MnNaK₃Cl₆ (R-3c), AFM, alternating (0001) planes by LDA => max. atomic spin moment ms 4.231 μB, E − EFM (FM-initialized reference) -2.46 meV per Mn atom